Simulation summary

## Cu2BeGeTe3Se (space group No. 1)
PET-OMat-S (machine-learned potential) results
Hill shear modulus: 26.57 GPa
modulus of elasticity (Hill average): 68.40 GPa
frequency of the highest optical mode at Γ in the computed cell: 447.1 cm^-1
mixing energy relative to BeCu2GeTe4 and BeCu2GeSe4 in the I-4 structure: 9.643 meV/atom
polycrystalline Poisson's ratio ν (Hill average): 0.287
polycrystalline longitudinal sound velocity: 3.979 km s⁻¹

## AuPtPdTi (space group No. 119)
SevenNet-0 (machine-learned potential) results
Hill shear modulus: 44.68 GPa
modulus of elasticity (Hill average): 124.4 GPa
elastic stiffness c11: 232.8 GPa
elastic stiffness c12: 175.6 GPa
elastic stiffness c13: 171.9 GPa
elastic stiffness c33: 220.1 GPa

## Zn2BeSeTe2 (space group No. 186)
MACE-MPA-0 (machine-learned potential) results
Hill shear modulus: 24.59 GPa
modulus of elasticity (Hill average): 64.07 GPa
elastic stiffness c11: 87.97 GPa
elastic stiffness c12: 39.63 GPa
elastic stiffness c13: 29.31 GPa
elastic stiffness c33: 116.1 GPa

## AuCuZn4 (space group C2/m)
PET-OMat-S (machine-learned potential) results
Hill shear modulus: 23.02 GPa
modulus of elasticity (Hill average): 64.07 GPa
polycrystalline Poisson's ratio ν (Hill average): 0.392
polycrystalline longitudinal sound velocity: 3.625 km s⁻¹
S-wave velocity of the polycrystalline material: 1.530 km s⁻¹
Debye temperature from elastic constants: 210.3 K

## Al7Ag (space group No. 123)
EAM (force field) results
Hill shear modulus: 26.32 GPa
modulus of elasticity (Hill average): 71.69 GPa
elastic stiffness c11: 114.1 GPa
elastic stiffness c12: 72.00 GPa
elastic stiffness c13: 72.56 GPa
elastic stiffness c33: 116.2 GPa

## CaNaP (space group No. 216)
DFT (PBEsol) results
Hill shear modulus: 24.81 GPa
modulus of elasticity (Hill average): 61.62 GPa
elastic stiffness c11: 79.06 GPa
elastic stiffness c12: 20.11 GPa
elastic stiffness c44: 22.11 GPa

## RuHfI6 (space group No. 162)
PET-MAD-S 1.6+D3(BJ) (machine-learned potential) results
Hill shear modulus: 12.41 GPa
modulus of elasticity (Hill average): 29.67 GPa
elastic stiffness c11: 27.48 GPa
elastic stiffness c12: 5.86 GPa
elastic stiffness c13: 5.94 GPa
elastic stiffness c33: 66.34 GPa

## W6Ti (space group No. 166)
MACE-MPA-0 (machine-learned potential) results
Hill shear modulus: 132.1 GPa
modulus of elasticity (Hill average): 348.9 GPa
elastic stiffness c11: 493.9 GPa
elastic stiffness c12: 231.7 GPa
elastic stiffness c13: 243.6 GPa
elastic stiffness c33: 490.1 GPa

## CaLuNO (space group Pmma)
SevenNet-l3i5 (machine-learned potential) results
Hill shear modulus: 42.18 GPa
modulus of elasticity (Hill average): 110.8 GPa
polycrystalline Poisson's ratio ν (Hill average): 0.313
polycrystalline longitudinal sound velocity: 4.960 km s⁻¹
S-wave velocity of the polycrystalline material: 2.589 km s⁻¹
Debye temperature from elastic constants: 341.1 K

## ordered Hg0.4Zn0.6S0.8Se0.2 (space group No. 160)
Stillinger-Weber (force field) results
Hill shear modulus: 28.11 GPa
modulus of elasticity (Hill average): 75.64 GPa
elastic stiffness c11: 122.6 GPa
elastic stiffness c12: 61.94 GPa
elastic stiffness c13: 59.24 GPa
elastic stiffness c33: 127.0 GPa

## Al2Mg3O6 (space group No. 160)
MACE-MPA-0+D3(BJ) (machine-learned potential) results
Hill shear modulus: 44.50 GPa
modulus of elasticity (Hill average): 122.1 GPa
elastic stiffness c11: 229.4 GPa
elastic stiffness c12: 161.8 GPa
elastic stiffness c13: 98.99 GPa
elastic stiffness c33: 255.5 GPa

## Pd10ZnAg (space group C2/m)
MACE-MPA-0 (machine-learned potential) results
Hill shear modulus: 43.91 GPa
modulus of elasticity (Hill average): 119.2 GPa
polycrystalline Poisson's ratio ν (Hill average): 0.357
polycrystalline longitudinal sound velocity: 4.240 km s⁻¹
S-wave velocity of the polycrystalline material: 1.997 km s⁻¹
Debye temperature from elastic constants: 268.1 K

## NiTi2B2 (space group No. 127)
SevenNet-0 (machine-learned potential) results
Hill shear modulus: 93.73 GPa
modulus of elasticity (Hill average): 248.0 GPa
elastic stiffness c11: 308.0 GPa
elastic stiffness c12: 209.9 GPa
elastic stiffness c13: 193.8 GPa
elastic stiffness c33: 292.2 GPa

## Y3LaP4 (space group No. 221)
PET-OMAD-S (machine-learned potential) results
Hill shear modulus: 44.19 GPa
modulus of elasticity (Hill average): 114.0 GPa
frequency of the highest optical mode at Γ in the computed cell: 267.4 cm^-1
mixing energy relative to LaP and YP in the Fm-3m structure: 40.17 meV/atom
polycrystalline Poisson's ratio ν (Hill average): 0.289
polycrystalline longitudinal sound velocity: 5.636 km s⁻¹

## HgCd2S2Te (space group No. 44)
PET-OMAD-S (machine-learned potential) results
Hill shear modulus: 13.17 GPa
modulus of elasticity (Hill average): 36.44 GPa
polycrystalline Poisson's ratio ν (Hill average): 0.383
polycrystalline longitudinal sound velocity: 3.367 km s⁻¹
S-wave velocity of the polycrystalline material: 1.465 km s⁻¹
Debye temperature from elastic constants: 162.5 K

## ordered Hf0.5Ti2.5Fe2Ni (space group No. 139)
PET-OMat-S (machine-learned potential) results
Hill shear modulus: 56.39 GPa
modulus of elasticity (Hill average): 151.4 GPa
frequency of the highest optical mode at Γ in the computed cell: 294.2 cm^-1
mixing energy relative to Hf3Fe2Ni and Ti3Fe2Ni in the P4/mmm structure: 19.50 meV/atom
polycrystalline Poisson's ratio ν (Hill average): 0.342
polycrystalline longitudinal sound velocity: 5.518 km s⁻¹

## Al4TaHf (space group No. 216)
PET-MAD-S 1.6 (machine-learned potential) results
Hill shear modulus: 107.7 GPa
modulus of elasticity (Hill average): 255.2 GPa
elastic stiffness c11: 281.1 GPa
elastic stiffness c12: 61.92 GPa
elastic stiffness c44: 106.5 GPa
polycrystalline Poisson's ratio ν (Hill average): 0.185

## NiSc2SiO6 (space group R-3)
DFT (PBEsol) results
Hill shear modulus: 75.93 GPa
modulus of elasticity (Hill average): 197.5 GPa
elastic stiffness c11: 334.0 GPa
elastic stiffness c12: 171.0 GPa
elastic stiffness c13: 86.51 GPa
elastic stiffness c33: 208.2 GPa

## RhRuFeGe (space group No. 216)
MACE-MPA-0 (machine-learned potential) results
Hill shear modulus: 79.99 GPa
modulus of elasticity (Hill average): 215.9 GPa
elastic stiffness c11: 305.0 GPa
elastic stiffness c12: 206.1 GPa
elastic stiffness c44: 110.5 GPa
polycrystalline Poisson's ratio ν (Hill average): 0.349

## gallium mononitride (space group No. 36)
PET-OMAD-S (machine-learned potential) results
Hill shear modulus: 102.4 GPa
modulus of elasticity (Hill average): 258.8 GPa
elastic stiffness c11: 333.5 GPa
elastic stiffness c12: 130.2 GPa
elastic stiffness c13: 86.38 GPa
elastic stiffness c33: 366.8 GPa
experimental value: GaN (P63mc): Young's modulus = 323 GPa (single crystal, 298 K); GaN (hexagonal, P63mc): shear modulus = 121 GPa (Voigt average of measured single-crystal stiffnesses)

## ScLaGe2 (space group No. 38)
MACE-MPA-0 (machine-learned potential) results
Hill shear modulus: 33.58 GPa
modulus of elasticity (Hill average): 86.83 GPa
polycrystalline Poisson's ratio ν (Hill average): 0.293
polycrystalline longitudinal sound velocity: 4.457 km s⁻¹
S-wave velocity of the polycrystalline material: 2.412 km s⁻¹
Debye temperature from elastic constants: 279.1 K

## Al2TiRu3 (space group No. 164)
PET-OMAD-S (machine-learned potential) results
Hill shear modulus: 93.35 GPa
modulus of elasticity (Hill average): 242.7 GPa
frequency of the highest optical mode at Γ in the computed cell: 331.8 cm^-1
mixing energy relative to RuAl and RuTi in the Pm-3m structure: -52.50 meV/atom
polycrystalline Poisson's ratio ν (Hill average): 0.300
polycrystalline longitudinal sound velocity: 6.266 km s⁻¹

## Al5CuPt2 (space group No. 6)
MACE-MPA-0 (machine-learned potential) results
remark: doubtful: it relaxed to a cell whose proportions differ from the given one's by over 8%
Hill shear modulus: 36.12 GPa
modulus of elasticity (Hill average): 99.47 GPa
polycrystalline Poisson's ratio ν (Hill average): 0.377
polycrystalline longitudinal sound velocity: 4.703 km s⁻¹
S-wave velocity of the polycrystalline material: 2.091 km s⁻¹
Debye temperature from elastic constants: 286.2 K

## NiSr2O2F2 (space group No. 139)
MACE-MPA-0 (machine-learned potential) results
Hill shear modulus: 41.55 GPa
modulus of elasticity (Hill average): 103.8 GPa
elastic stiffness c11: 128.9 GPa
elastic stiffness c12: 69.44 GPa
elastic stiffness c13: 32.95 GPa
elastic stiffness c33: 103.9 GPa